{"compound": "hydrogenated amorphous silicon carbonitride (SiCN:H) with 39% H (modelled as Si36N22C28H54)", "system": "reaction Si-C + NH3 → Si-NH2 + H-C of one molecule with one Si-C bond, at one 1.89 Å bond picked for a low product, with the attacked Si bonded to 1 H, 1 N and 2 C, and the leaving C to 1 H and 3 Si at angles of 90°, 110° and 146° to the bond, in the product", "method": "r2SCAN+rVV10", "remark": "the glass is a bond-switching model", "attacked-Si Bader charge [e]": 2.93, "partial charge (Bader) on the leaving C [e]": -1.38, "Bader charge of the molecule-derived N [e]": -1.61, "QTAIM charge of the transferred H atom [e]": 0.01}
{"compound": "amorphous porous organosilicate (SiCOH) with a 2:3 molar ratio of methyl groups to silicon (Si27C18O45H54 structural model)", "system": "reaction Si-O + HBr → Si-Br + H-O of one molecule with one Si-O bond, at the top of the reaction barrier for one typical 1.61 Å bond, first shell of attacked Si: 4 O, of departing O: 2 Si, starting angle at O 143°", "method": "r2SCAN+rVV10", "remark": "the glass is a bond-switching model; the highest of 2 saddles", "attacked-Si Bader charge [e]": 3.20, "partial charge (Bader) on the leaving O [e]": -1.51, "Bader charge of the molecule-derived Br [e]": -0.73, "QTAIM charge of the transferred H atom [e]": 0.67}